- Ni2Sr3O6 (R-3c): r²SCAN modulus of elasticity in shear 71 GPa, E-modulus 181 GPa
- Pt3CuSn4 (P-3m1): r²SCAN modulus of elasticity in shear 41 GPa, E-modulus 111 GPa
- Zn2YNaS4 (P-3m1): r²SCAN+rVV10 modulus of elasticity in shear 30 GPa, E-modulus 78 GPa
- full-Heusler VRu2Ge: PBEsol modulus of elasticity in shear 118 GPa, E-modulus 308 GPa
- KGaO2 (I-42d): r²SCAN modulus of elasticity in shear 31 GPa, E-modulus 80 GPa
- MoCa2O5 (C2): r²SCAN modulus of elasticity in shear 31 GPa, E-modulus 82 GPa
- Cs2Sb2TeS3 (P-1): r²SCAN+rVV10 modulus of elasticity in shear 6 GPa, E-modulus 16 GPa
- BiPbKTeO6 (P2): r²SCAN modulus of elasticity in shear 31 GPa, E-modulus 85 GPa